{"formula": "C2F2O4Xe", "sg": "C2/m", "case": "ε_biax = -4.5% in the (100) plane", "xc": "r²SCAN+D3(BJ)", "remark": "doubtful", "hole mass (harmonic mean over directions) [m_e]": 4.040}
{"formula": "C10H2I2O2S2", "sg": "P21/c", "case": "at 3 GPa", "xc": "optB88-vdW", "hole mass (harmonic mean over directions) [m_e]": 1.337}
{"formula": "C6N6S3", "sg": "P21", "xc": "BEEF-vdW", "hole mass (harmonic mean over directions) [m_e]": 3.518}
{"formula": "mercury tantalum oxide HgTa2O6", "sg": "P42/mnm", "xc": "vdW-DF2", "hole mass (harmonic mean over directions) [m_e]": 2.031}
{"formula": "thorium thallium lithium selenide ThTlLiSe3", "sg": "Cmcm", "xc": "GGA-PBEsol", "hole mass (harmonic mean over directions) [m_e]": 0.543, "median energy of the optical transitions [eV]": 4.332}
{"formula": "rubidium vanadium nitride RbVN2", "sg": "Fd-3m", "xc": "LDA", "remark": "doubtful", "hole mass (harmonic mean over directions) [m_e]": 0.250}
{"formula": "ordered Hg0.5Zn0.5S0.5Se0.5", "sg": "P63mc", "xc": "SCAN", "hole mass (harmonic mean over directions) [m_e]": 0.168}
{"formula": "C6H18Br2N2Pd", "sg": "C2/m", "xc": "rVV10", "remark": "doubtful", "hole mass (harmonic mean over directions) [m_e]": 3.534}
{"formula": "Si3GeC2", "sg": "Cmc21", "case": "+1% uniaxial strain along [100], other dimensions held", "xc": "SCAN+rVV10", "hole mass (harmonic mean over directions) [m_e]": 0.676}
{"formula": "Br2H2Si", "sg": "C2/c", "case": "at 2 GPa", "xc": "PBEsol+D3(BJ)", "remark": "doubtful: it relaxed to a cell whose proportions differ from the given one's by over 8%", "hole mass (harmonic mean over directions) [m_e]": 1.371}
{"formula": "BGaN2", "sg": "P-4m2", "xc": "vdW-DF2", "hole mass (harmonic mean over directions) [m_e]": 0.583}
{"formula": "ordered Sn1.5SiGe0.5N4", "sg": "Cm", "case": "at 10 GPa", "xc": "vdW-DF-cx", "hole mass (harmonic mean over directions) [m_e]": 0.700}
{"formula": "Ba3SnTe3S", "sg": "Cm", "xc": "GGA-PBEsol", "remark": "doubtful", "hole mass (harmonic mean over directions) [m_e]": 2.275}
{"formula": "ordered In0.75Ga0.25Te", "case": "nanosheet, uniaxial strain of +1.5% parallel to the shortest primitive vector, no Poisson relaxation", "xc": "r²SCAN", "hole mass (harmonic mean over directions) [m_e]": 2.947, "energy relative to the unstrained cell [meV/atom]": 1.338, "uniaxial stress, positive in tension [N/m]": 0.740}
{"formula": "C18H12F4", "sg": "P-1", "xc": "rVV10", "remark": "doubtful: the cell isn't fully relaxed", "hole mass (harmonic mean over directions) [m_e]": 0.576}
{"formula": "scandium thiophosphate", "sg": "P-1", "case": "ε_biax = -1.5% in the (001) plane", "xc": "r²SCAN+D3(BJ)", "hole mass (harmonic mean over directions) [m_e]": 1.216, "energy relative to the unstrained cell [meV/atom]": 2.865, "mean in-plane stress, positive in tension [GPa]": -1.354}
{"formula": "orthorhombic lanthanum indate", "sg": "Pnma", "case": "under biaxial strain of +2.4% in the (001) plane, other dimensions fixed", "xc": "GGA-PBEsol", "remark": "doubtful", "hole mass (harmonic mean over directions) [m_e]": 1.171}
{"formula": "indium tin fluoride In2SnF6", "sg": "Fm-3m", "xc": "GGA-PBEsol", "hole mass (harmonic mean over directions) [m_e]": 1.927, "shear modulus (Hill average) [GPa]": 5.86, "Young's modulus (Hill average) [GPa]": 15.98, "elastic constant C11 [GPa]": 26.87, "elastic constant C12 [GPa]": 15.82}
{"formula": "B2InN3", "sg": "P63/m", "xc": "r²SCAN", "hole mass (harmonic mean over directions) [m_e]": 1.659}
{"formula": "1T-HfS2", "sg": "P-3m1", "case": "-1% uniaxial strain along [0001]", "xc": "r²SCAN", "hole mass (harmonic mean over directions) [m_e]": 0.794}
{"formula": "Sn2GeSe6", "sg": "R-3", "xc": "LDA", "remark": "doubtful: the gap is so narrow that the bands may be inverted", "hole mass (harmonic mean over directions) [m_e]": 0.377}
{"formula": "C8H12S4", "sg": "P-1", "case": "at 3 GPa", "xc": "r²SCAN+D4", "remark": "doubtful", "hole mass (harmonic mean over directions) [m_e]": 2.253}
{"formula": "Al2SnSi3O11", "sg": "P1", "xc": "rev-vdW-DF2", "hole mass (harmonic mean over directions) [m_e]": 3.741}
{"formula": "C3HClTe3", "sg": "P21/c", "xc": "r²SCAN+rVV10+SOC", "hole mass (harmonic mean over directions) [m_e]": 1.321}
{"formula": "barium copper cadmium telluride Ba2Cu2Cd2Te5", "sg": "C2/m", "xc": "PBEsol+D3(BJ)", "remark": "doubtful: it relaxed to a cell whose proportions differ from the given one's by over 8%", "hole mass (harmonic mean over directions) [m_e]": 0.236}
{"formula": "francium potassium sodium antimonide FrKNaSb", "sg": "P-3m1", "xc": "GGA-PBEsol", "remark": "doubtful", "hole mass (harmonic mean over directions) [m_e]": 0.789}
{"formula": "oxygen difluoride", "sg": "Pnma", "case": "at 8 GPa", "xc": "LDA", "remark": "doubtful", "hole mass (harmonic mean over directions) [m_e]": 3.083}
{"formula": "strontium lanthanum lead oxide SrLa2PbO6", "sg": "R-3", "case": "at the lattice parameters of CaLa2PbO6", "xc": "GGA-PBEsol", "hole mass (harmonic mean over directions) [m_e]": 1.005, "median energy of the optical transitions [eV]": 7.523}
{"formula": "AlAsCsH", "sg": "P3m1", "xc": "SCAN", "remark": "doubtful", "hole mass (harmonic mean over directions) [m_e]": 1.063}
{"formula": "As4CsN3O6", "sg": "P6/mmm", "case": "strained +3.6% in shear between [1-100] and [11-20]", "xc": "GGA-PBEsol", "remark": "doubtful", "hole mass (harmonic mean over directions) [m_e]": 2.433}
{"formula": "C16H11N3", "sg": "P-1", "case": "at 3 GPa", "xc": "SCC-DFTB+LJ (tight binding)", "remark": "doubtful", "hole mass (harmonic mean over directions) [m_e]": 8.254}
{"formula": "CdCu2Se2SiTe2", "sg": "C2", "case": "uniaxial strain ε = -2% along [001]", "xc": "GGA-PBEsol", "hole mass (harmonic mean over directions) [m_e]": 0.140, "energy relative to the unstrained cell [meV/atom]": 1.310, "uniaxial stress, positive in tension [GPa]": -0.815}